DFT results

crystal, symmetry, system, functional, remark, result
Sn3TeSe8, R-3m, -, r²SCAN-L, doubtful: it includes the strain energy of another functional's geometry, heat of formation -0.29 eV per atom
Ga4Al2P5Sb, P3m1, lattice parameters set to Ga4Al2As5Sb values, HSE, -, calculated lowest direct bandgap 0.359 eV
Cd4Co, I4/m, -, GGA-PBEsol, -, length of lattice vector a 7.748 Å; cell parameter along the c axis 3.008 Å; theoretical density 9.355 g cm⁻³; average distance from each atom to its closest neighbor 2.648 Å; shortest center-to-vertex distance in the Cd coordination polyhedron 2.648 Å; longest Cd bond length in the first coordination shell 2.648 Å
BaNiCuSi, P63mc, -, WC, -, calculated E_gap 0.00 eV
BaSrLuBiO6, F-43m, -, r²SCAN, -, conduction-band effective mass 0.32 m0
BeCd3S4, I-42m, lattice parameters set to BeCd3Se4 values, HISS+SOC, -, calculated E_gap 2.68 eV
LiCuAl2Se4, I-42m, -, r²SCAN, doubtful, hole conductivity effective mass (directional harmonic mean) 0.780 m0
Rb2AuBr, P4/mmm, -, PET-OMat-S (machine-learned potential), without LO-TO splitting, highest-frequency Γ mode without LO–TO splitting 98 cm-1
Nb5Ag, Cmmm, +3% uniaxial strain parallel to [100], HSE, without LO-TO splitting, highest-frequency Γ mode without LO–TO splitting 243 cm-1
InAl4P4Sb, R3m, -, r²SCAN, doubtful: the differences between the cells may be largely numerical noise or rounding, c-axis lattice thermal conductivity at 300 K 17.08 W/mK
Al2CS, P-4m2, -, TASK, -, calculated E_gap 1.19 eV
NbSn2, I4/mmm, -, DFT-LDA, doubtful: it includes the strain energy of another functional's geometry, heat of formation -0.15 eV per atom